Computed values

| Crystal | Space group | Case | expt. | Theory | Remark | Result |
|---|---|---|---|---|---|---|
| trigonal ordered InP0.5As0.5 | P3m1, No. 156 | - | - | DFT-PBE | doubtful: the gap is so narrow that the bands may be inverted | mh* (harmonic average over directions) 0.055 m₀ |
| tetragonal SnZnO2 | P4mm, No. 99 | at 0.5 GPa | - | PBE+D3+U | doubtful | mh* (harmonic average over directions) 1.067 m₀ |
| Ga3AlN4 | Pm | - | - | DFT-PBEsol | - | mh* (harmonic average over directions) 0.573 m₀; shear modulus (VRH average) 109.5 GPa; isotropic Young's modulus in the Voigt–Reuss–Hill (VRH) scheme 276.1 GPa; Poisson's ratio νH in the Hill approximation 0.260; empirically estimated Vickers hardness 16.54 GPa |
| orthorhombic HgCd3S2Se2 | Pmm2, No. 25 | - | - | DFT (r2SCAN) | - | mh* (harmonic average over directions) 0.238 m₀ |
| 24R-SiC | - | - | SiC (4H, P63mc): hole mass 1 m_e (300 K) | GFN1-xTB (tight binding) | - | mh* (harmonic average over directions) 0.917 m₀ |
| trigonal Pb6S5Se | P-3m1, No. 164 | - | - | DFT-PBE | doubtful | mh* (harmonic average over directions) 0.143 m₀ |
| monoclinic GePSe3 | P2_1/c, No. 14 | - | - | GLLB-SC | - | mh* (harmonic average over directions) 1.186 m₀ |
| tetragonal BaSrHf2O6 | P4/mmm, No. 123 | - | - | DFT (r2SCAN) | doubtful | mh* (harmonic average over directions) 1.214 m₀ |
| rhombohedral Bi2FeAlO6 | R3, No. 146 | +3% biaxial strain in the (0001) plane, other dimensions held | - | DFT (r2SCAN) | not the ground state; doubtful | mh* (harmonic average over directions) 2.199 m₀ |
| orthorhombic SnGeSi2O8 | Cmm2, No. 35 | -3% biaxial strain in the (001) plane | - | DFT-PBEsol | - | mh* (harmonic average over directions) 1.304 m₀; strain energy Es 23.96 meV/atom; average in-plane stress (tensile positive) -14.41 GPa |
| hexagonal K5AgS3 | P-62m, No. 189 | on the lattice of K5AgSe3 | - | DFT-PBEsol | doubtful | mh* (harmonic average over directions) 7.234 m₀ |
| tetragonal WS3 | P-42_1m, No. 113 | at 1.5 GPa | - | LAK | - | mh* (harmonic average over directions) 0.813 m₀ |
| LiAlBiNbO6 | Pm | - | - | DFT-PBEsol | doubtful | mh* (harmonic average over directions) 1.614 m₀ |
| Ba2ScTaO6 | P4/mmm | - | - | DFT-PBE | doubtful | mh* (harmonic average over directions) 1.667 m₀ |
| rhombohedral ordered Cd0.2Zn0.8S | R3m, No. 160 | +1% uniaxial strain along [0001] | - | DFT-PBEsol | - | mh* (harmonic average over directions) 0.516 m₀; strain energy Es 0.633 meV/atom; tension-positive uniaxial stress 1.144 GPa |
| trigonal ZnSiN2 | P3m1, No. 156 | - | - | DFT-PBE | - | mh* (harmonic average over directions) 0.580 m₀; shear modulus (VRH average) 91.43 GPa; isotropic Young's modulus in the Voigt–Reuss–Hill (VRH) scheme 231.8 GPa; second-order elastic constant C11 299.4 GPa; second-order elastic constant C12 113.1 GPa |
| tetragonal Sr2TiHfO6 | I4/m, No. 87 | - | - | DFT-PBEsol | doubtful | mh* (harmonic average over directions) 1.825 m₀ |
| trigonal Al3As2Sb | P3m1, No. 156 | -1% biaxial strain in the (0001) plane | - | DFT (LDA) | - | mh* (harmonic average over directions) 0.279 m₀; strain energy Es 2.408 meV/atom; average in-plane stress (tensile positive) -1.543 GPa |
| monoclinic Hf3SiO8 | P2/m, No. 10 | at 3 GPa | - | DFT-PBE | - | mh* (harmonic average over directions) 2.056 m₀ |
| Na4Au2SbAs | Amm2 | - | - | DFT-PBE | - | mh* (harmonic average over directions) 0.298 m₀ |
| tetragonal SnF4 | I4/mmm, No. 139 | +0.8% biaxial strain in the (001) plane | - | rev-vdW-DF2 | - | mh* (harmonic average over directions) 3.264 m₀; strain energy Es 0.859 meV/atom; average in-plane stress (tensile positive) 2.128 GPa |
| orthorhombic Si2CN4 | Aea2, No. 41 | -2% biaxial strain in the (001) plane | - | GFN1-xTB (tight binding) | - | mh* (harmonic average over directions) 2.926 m₀; strain energy Es 11.42 meV/atom; average in-plane stress (tensile positive) -6.339 GPa |
| La2Si2O7 | P21/m | - | - | r2SCAN+D3(BJ) | - | mh* (harmonic average over directions) 1.815 m₀ |
| cubic perovskite KNbO3 | - | - | - | DFT-PBE | doubtful | mh* (harmonic average over directions) 1.520 m₀ |
| K4SrSe2I2 | P4/mmm | - | - | DFT-PBEsol | doubtful | mh* (harmonic average over directions) 1.905 m₀ |
| marcasite-type FeP2 | Pnnm, No. 58 | - | - | DFT-PBEsol | doubtful | mh* (harmonic average over directions) 3.224 m₀ |
| monoclinic Na2Cu2WO6 | C2/m, No. 12 | - | - | r2SCAN+rVV10 | doubtful | mh* (harmonic average over directions) 5.197 m₀ |
| PbCl2 | - | nanosheet, on the lattice of PbBr2 | - | DFT (r2SCAN) | - | mh* (harmonic average over directions) 1.621 m₀ |
| cubic SrHfO3 | Pm-3m, No. 221 | - | - | DFT-PBE | doubtful | mh* (harmonic average over directions) 1.293 m₀ |
| trigonal ordered Sn0.5Si0.5C | P3m1, No. 156 | +1.5% uniaxial strain along [1-100] | - | DFT-PBEsol | - | mh* (harmonic average over directions) 0.466 m₀; strain energy Es 2.712 meV/atom; tension-positive uniaxial stress 4.452 GPa |
| trigonal GaAlBN3 | P3m1, No. 156 | - | - | optB88-vdW | - | mh* (harmonic average over directions) 0.628 m₀ |
| GeSi4C5 | I-4m2 | +1.6% biaxial strain in the (001) plane | - | DFT (LDA) | doubtful | mh* (harmonic average over directions) 0.574 m₀ |